Computed values

amorphous In-Ga-Zn oxide (In:Ga:Zn = 3:1:1), nearest metal to an H on metal at an O vacancy holding one H (charge -1; with two electrons trapped on metals)
functional: r2SCAN ΔSCF
remark: not checked against measurements; a learned potential made the glass; without the cell's charged background, about 0.2 eV higher per unit of positive charge; most sites may ionize in a larger cell; some sites include a lasting rearrangement of the glass; most sites are probably less stable than at charge +1
site-averaged indium 3d core-electron binding energy shift (ΔCEBE) for the 4 sites bonded to 4 oxygen and 1 hydrogen atoms, relative to the indium mean in the defect-free film: -0.04 eV
site-averaged indium 3d core-electron binding energy shift (ΔCEBE) for the 6 sites bonded to 5 oxygen and 1 hydrogen atoms, relative to the indium mean in the defect-free film: -0.01 eV

O vacancy with 2 N in place of 2 O beside it near the interface of SiO2 on the polar faces of GaN, 0.7 Å into the amorphous SiO2 from interface 1, the Ga face, (0001), of GaN against SiO2
functional: DFT-HSE06
remark: one site in one model; a metastable level; involves a charge at which two N have bonded as N2 or its anion; the defect moves or rebonds away from this site; includes a wider rearrangement of the stack; this method missed its lab check
trap energy E_T − E_V for the +2/+1 transition, with respect to the GaN valence band: 0.52 eV

cubic Au [Fm-3m], Ca diffusion by exchange with a vacancy, on Au's site, paired with a vacancy of Au
functional: PBEsol on r2SCAN geometries
remark: not checked against measurements
E_m (3D): 0.58 eV
highest saddle-point energy for solute jumps, relative to the most stable solute–vacancy pair: 0.35 eV
E_b(solute–vacancy), with E_b > 0 for attraction: 0.09 eV

Si0.5Ge0.5(100)-(2×1), with one H on each dimer atom, etch step (*Ge)(*GeH)(*Si)SiH + H2O2(g) → (*GeH)(*Si)SiH(OH) + *Ge(OH) (H2O2 breaking the Si-Ge back bond), at the Si that starts bonded to H at 1.49, Si at 2.36, Ge at 2.40 and Ge at 2.45 Å, whose 2.40 Å bond breaks, 1.22 nm² cell
functional: rev-vdW-DF2//r2SCAN+rVV10
remark: not checked against measurements; one random arrangement of the alloy
ΔE (separated reactants → product): -3.46 eV

silicon dangling bond back-bonded to three oxygen atoms near the interface of SiO2 with Si0.75Ge0.25(110) coherently strained to Si, 4.3 Å into the amorphous SiO2 from interface 2, total charge 0, reaction: Si• + HCl → Si-Cl + H
functional: DFT-HSE06
remark: one path at one site in one model; an end point may not be fully relaxed; a higher saddle may be missing; not checked against measurements
forward activation energy: 0.73 eV
barrier height for the reverse reaction: 1.59 eV

monoclinic HfO2 [P21/c], La on Hf's site next to Y on Hf's site, charge -1, spin 1/2, about C1 symmetry, nucleus: O with 1 O at 2.13 Å, 3 Hf at 2.20 to 2.21 Å and 1 Y at 2.46 Å, 2.13 Å from the atom with the most spin
functional: DD-PBE0 on HSE06 geometries
remark: this charge is never the stable one
isotropic ¹⁷O HFCC: -66.0 MHz
¹⁷O anisotropic HFCC A_aniso (A∥ = A_iso + 2A_aniso): -63.0 MHz
oxygen-17 quadrupole coupling constant (QCC): -5.92 MHz
spin-up minus spin-down electron count in the atom's Voronoi cell: 0.384 electrons

the reaction CHCCHO* + O* → CHCCO* + OH* on Rh(100)
functional: r2SCAN+rVV10//rev-vdW-DF2
remark: the same calculation in rev-vdW-DF2 missed its lab check
energy barrier measured from the isolated adsorbed reactants: 1.48 eV

(0001)-cut slab of B4 (wurtzite, P63mc) ZnO with 7 cationic layers and vacuum on both sides, 2×2 cell, with 2 × (OH⁻ added on the positive face and H⁺ added on the negative face), doped with 1 In for Zn and 1 N for O per 36 Å² cell, dopants in the outermost cation layer at the polarization's positive face
functional: r2SCAN+rVV10
remark: this method missed its lab check
E(In at site) − E(In at mid-film), negative if favorable: -1.064 eV per In

low-cristobalite SiO2(101) (single-silanol coverage: 4.9 nm⁻²), band of the O-H stretch of weakly hydrogen-bonded OH bonded to Si (the lower in wavenumber of 2 such; 2 modes per cell) at the reacting site before the step O-H* + MoCl5 → O-MoCl4* + HCl, 1.6 nm² cell
functional: DFT-PBEsol
remark: such values missed their lab check in r2SCAN+rVV10
intensity-weighted mean harmonic frequency: 3492 cm-1

ordered Hf0.5Zr0.5O2 [Pc], pair made of interstitial O and interstitial O, polar orthorhombic phase, Hf and Zr in alternate (001) planes, charge 0, at a 3-fold site of O, C1 symmetry, local vibrational mode: the highest of 2, mainly a stretch of O-O
functional: HSE06 at r2SCAN's lattice
remark: its lab check passed, but had no case like this; the structure may be metastable in r2SCAN
harmonic frequency: 1048 cm-1

amorphous ternary oxide containing indium and gallium in a mole ratio of 2 to 1, In atom (with a share of the trapped electrons; neighbours O at 2.16, 2.19, 2.20 and 2.30 Å; nearest metal In at 2.77 Å; 4.82 Å from the defect) at interstitial H (charge -1; as a hydroxyl; nearest metals In at 2.4 Å, In at 2.5 Å, In at 2.5 Å, In at 2.6 Å and Ga at 3.0 Å)
functional: DFT-r2SCAN
remark: not checked against measurements; a learned potential made the glass; metals trap two of the electrons, and in HSE06 such forms are almost never as stable as charge +1; includes a lasting rearrangement of the glass; without the cell's charged background, about 0.2 eV higher per unit of positive charge; with the core hole its sign may differ
In 1s XPS binding energy shift (initial-state approximation) referenced to the mean of all In sites in the defect-free film: 0.40 eV
initial-state In 1s core-level binding energy shift relative to the same atom in the defect-free structure: 0.46 eV

hexagonal NbB2 [P6/mmm], Sn interstitial defect
functional: DFT-r2SCAN
remark: not checked against measurements; the ideal crystal is unstable in this method; it pushes an atom of B off its site
Sn defect formation energy (reference: elemental bulk Sn): 12.88 eV

a Ga vacancy near the interface of pseudomorphic Al0.5Ga0.5N on GaN(0001), 1.0 Å into the Al0.5Ga0.5N from interface 2, the N face, (000-1), of GaN against Al0.5Ga0.5N, at a site bonded to 4 N, Fermi level at the VBM of GaN, against α-Ga
functional: DFT-r2SCAN
remark: one site in one model; a broken-symmetry spin state; not checked against measurements
formation energy (q = +1): 7.53 eV

tetragonal P42/nmc HfO2 with Sc and P substituting 6.25% and 6.25% of the cations, respectively, stress-free, one quasi-random Hf28Sc2P2O64 cell
functional: r2SCAN+rVV10
remark: the tetragonal cell is distorted, and is tetragonal only on average
Q_Bader(Sc), mean: 2.14 e
Q_Bader(Hf), mean: 2.74 e
Q_Bader(P), mean: 3.87 e
Q_Bader(O), mean: -1.38 e

bare Ir(111), ordered monolayer of the alkyne C10H18 (R-C≡CH → RCC* + ½ H2, R = octyl), 5.24 molecules per nm², 1 per cell
functional: optB88-vdW on rev-vdW-DF2 geometries
remark: not checked against measurements; noisy by about 0.05 eV
surface work function prior to functionalisation: 5.77 eV

polar orthorhombic (Pca21) HfO2 with Ce on 12.5% of the cation sites, (001) film at 0% biaxial strain, one quasi-random Hf28Ce4O64 cell, uniform polarization reversal with oxygen crossing the cation planes, through Pbcm
functional: r2SCAN+rVV10
mean anion displacement relative to the cations: 0.741 Å
effective charge of an anion over its travel: -2.05 e